formula; space group; case; theory; volume [Å³ per atom]
Lu3Be2Si3; Cmcm; -; r2SCAN meta-GGA; 17.2
Mn2Sc2O7; Fd-3m; -; r2SCAN meta-GGA; 10.0
Ti6S; Cmcm; -; r2SCAN meta-GGA; 16.5
CuGeNbO5; P21/c; no spin; r2SCAN meta-GGA; 12.7
Ca3CSe; Cm; -; r2SCAN meta-GGA; 28.7
NbPdZn2; C2/m; -; r2SCAN meta-GGA; 15.0
Zr3VO; Pm-3m; -; r2SCAN meta-GGA; 17.6
TiNb3Te6; P6_322; -; r2SCAN meta-GGA; 25.6
NiZr2O5; P2_1/c; -; r2SCAN+U; 11.4
CdIn2SnBi4; I-42m; -; r2SCAN+rVV10; 37.7
ZnScNb2N5; P3m1; -; r2SCAN meta-GGA; 11.8
Sc2Mn5; P1; -; r2SCAN meta-GGA; 16.9
CaMn2GeN4; I-42m; -; r2SCAN meta-GGA; 11.5
Y2FeMoO6; R3; -; r2SCAN+U; 12.4
Ra2LaMoO6; C2/m; -; HSE06 hybrid DFT; 16.3
ZnFeO2; Pna2_1; -; r2SCANh; 12.0
RhSbS3; Pnma; -; vdW-DF3-opt2; 19.5
ZrSe2; R-3m; -; r2SCAN+rVV10; 26.4
Ga2MoO6; P2/c; -; r2SCAN+rVV10; 11.1
TiAg5Hg; P4/nmm; -; r2SCAN meta-GGA; 17.7
Tl2Sb4S; R-3m; -; r2SCAN+rVV10; 32.6
KNaBaSrIr6Ge6; P4mm; -; r2SCAN meta-GGA; 21.1
TiIrO4; Pc; -; r2SCAN meta-GGA; 10.6
NbOF; P2/m; -; r2SCAN meta-GGA; 15.4
Sr2IrSiSe6; P-1; -; r2SCAN meta-GGA; 25.9
Ba3LaCuAs4; Pc; -; r2SCAN meta-GGA; 31.5
ZnTiSb2O6; P2/c; -; r2SCAN+rVV10; 13.4
W7Ge; Im-3m; -; r2SCAN meta-GGA; 15.7
VCuSi2; C2; -; r2SCAN meta-GGA; 12.3
Sc2SnO5; Cc; -; r2SCAN+rVV10; 12.2
Ag2IrWO6; P-1; -; r2SCAN meta-GGA; 13.6
NaMn2FeO4; Pmn2_1; -; r2SCAN+U; 13.3